Formula & Space group & System & Theory & Theoretical band gap [eV] \\
\hline
NaMgBN2 & I-4m2 & -0.75% uniaxial strain along [001] & r²SCAN & 2.18 \\